Relaxed structures from a DFT study of perovskite BaZrO3 with 1 Ga for Zr and 1 Nb for Zr in 8 formula units; lowest arrangement found, stress-free

They can include metastable forms, forms that only their symmetry keeps from distorting, and reference structures, such as a clean host or a free molecule. Many lattices were held, and may come from another functional. Learned potentials proposed many of the starting structures, and made any amorphous part.

A crystal, started in the perovskite structure (Ba8GaNbZr6O24), loosely relaxed in PBEsol with the lattice free:
{"group": "P4mm", "cell": {"a": 8.272, "c": 8.327}, "sites": [["Ba", "4d", 0.2458, 0.2458, 0.4933], ["Ba", "4d", 0.2461, 0.2461, 0.0059], ["Ga", "1a", 0, 0, 0.2476], ["Nb", "1a", 0, 0, 0.7498], ["O", "1a", 0, 0, 0.5123], ["O", "1a", 0, 0, 0.9894], ["O", "1b", 0.5, 0.5, 0.0002], ["O", "1b", 0.5, 0.5, 0.4995], ["O", "2c", 0, 0.5, 0.5005], ["O", "2c", 0, 0.5, 0.9993], ["O", "4e", 0, 0.2425, 0.7504], ["O", "4e", 0, 0.2439, 0.2499], ["O", "4f", 0.2483, 0.5, 0.75], ["O", "4f", 0.2494, 0.5, 0.25], ["Zr", "1b", 0.5, 0.5, 0.2499], ["Zr", "1b", 0.5, 0.5, 0.7497], ["Zr", "2c", 0, 0.5, 0.2498], ["Zr", "2c", 0, 0.5, 0.7499]]}

A crystal, started in the perovskite structure (Ba8GaNbZr6O24), loosely relaxed in PBEsol with the lattice free:
{"group": "P4/m", "cell": {"a": 8.273, "c": 8.299}, "sites": [["Ba", "8l", 0.2426, 0.7567, 0.2447], ["Ga", "1a", 0, 0, 0], ["Nb", "1c", 0.5, 0.5, 0], ["O", "2g", 0, 0, 0.2466], ["O", "2h", 0.5, 0.5, 0.2404], ["O", "4i", 0, 0.5, 0.2489], ["O", "4j", 0.005, 0.7515, 0], ["O", "4j", 0.2584, 0.4943, 0], ["O", "4k", 0.0251, 0.2502, 0.5], ["O", "4k", 0.2509, 0.5265, 0.5], ["Zr", "1b", 0, 0, 0.5], ["Zr", "1d", 0.5, 0.5, 0.5], ["Zr", "2e", 0, 0.5, 0], ["Zr", "2f", 0, 0.5, 0.5]]}

A crystal, started in the perovskite structure (Ba8GaNbZr6O24), relaxed in PBEsol with the lattice free:
{"group": "C2/m", "cell": {"a": 11.705, "b": 11.693, "c": 8.311, "beta": 90.01}, "sites": [["Ba", "4i", 0.2446, 0, 0.743], ["Ba", "4i", 0.2449, 0, 0.2556], ["Ba", "8j", 0.0003, 0.246, 0.7439], ["Ga", "2c", 0, 0, 0.5], ["Nb", "2a", 0, 0, 0], ["O", "4i", 0.0041, 0, 0.2388], ["O", "4i", 0.019, 0.5, 0.2503], ["O", "8j", 0.1213, 0.1212, 0.9954], ["O", "8j", 0.1221, 0.122, 0.504], ["O", "8j", 0.1251, 0.3746, 0.5185], ["O", "8j", 0.1256, 0.374, 0.9804], ["O", "8j", 0.2386, 0.2568, 0.2493], ["Zr", "2b", 0, 0.5, 0], ["Zr", "2d", 0, 0.5, 0.5], ["Zr", "4e", 0.25, 0.25, 0], ["Zr", "4f", 0.25, 0.25, 0.5]]}

A crystal, started in the perovskite structure (Ba8GaNbZr6O24), relaxed in r2SCAN+rVV10 with the lattice free:
{"group": "C2/m", "cell": {"a": 11.732, "b": 11.732, "c": 8.351, "beta": 90.0}, "sites": [["Ba", "4i", 0.2458, 0, 0.2561], ["Ba", "4i", 0.2458, 0, 0.7438], ["Ba", "8j", 0, 0.2458, 0.7438], ["Ga", "2c", 0, 0, 0.5], ["Nb", "2a", 0, 0, 0], ["O", "4i", 0.0002, 0, 0.2384], ["O", "4i", 0.0012, 0.5, 0.2503], ["O", "8j", 0.1211, 0.1211, 0.9997], ["O", "8j", 0.1216, 0.1216, 0.5002], ["O", "8j", 0.1253, 0.3747, 0.5012], ["O", "8j", 0.1259, 0.3741, 0.9988], ["O", "8j", 0.2493, 0.2504, 0.2494], ["Zr", "2b", 0, 0.5, 0], ["Zr", "2d", 0, 0.5, 0.5], ["Zr", "4e", 0.25, 0.25, 0], ["Zr", "4f", 0.25, 0.25, 0.5]]}

A crystal, started in the perovskite structure (Ba8GaNbZr6O24), relaxed in LDA with the lattice free:
{"group": "C2/m", "cell": {"a": 11.62, "b": 11.6, "c": 8.239, "beta": 90.01}, "sites": [["Ba", "4i", 0.2439, 0, 0.7428], ["Ba", "4i", 0.2445, 0, 0.2556], ["Ba", "8j", 0.0003, 0.2459, 0.7438], ["Ga", "2c", 0, 0, 0.5], ["Nb", "2a", 0, 0, 0], ["O", "4i", 0.0047, 0, 0.2399], ["O", "4i", 0.0227, 0.5, 0.2503], ["O", "8j", 0.1214, 0.1212, 0.9947], ["O", "8j", 0.1219, 0.1219, 0.5045], ["O", "8j", 0.1251, 0.3746, 0.5221], ["O", "8j", 0.1254, 0.3739, 0.9764], ["O", "8j", 0.2364, 0.2582, 0.2493], ["Zr", "2b", 0, 0.5, 0], ["Zr", "2d", 0, 0.5, 0.5], ["Zr", "4e", 0.25, 0.25, 0], ["Zr", "4f", 0.25, 0.25, 0.5]]}
